Simulation summary

With r2SCAN, we obtain for Sc<sub>2</sub>Ga<sub>3</sub> (space group Fdd2) a calculated band gap of 0.00 eV.